Calculated properties

Formula, Theory, "Mo–H bond distance (reacting bond, first reactant) [Å]", Mayer bond order of the first reactant's reacting molybdenum–hydrogen bond, Mo Hirshfeld charge (first reactant) [e], H–Br interatomic distance for the bond undergoing reaction in the second reactant [Å], Mayer bond order in reactant 2 of the H–Br bond involved in the reaction
gas-phase protolysis MoH2Cp2 + HBr → MoHCp2Br + H2, ωB97X-D3(BJ), 1.67, 0.84, 0.35, 1.42, 0.99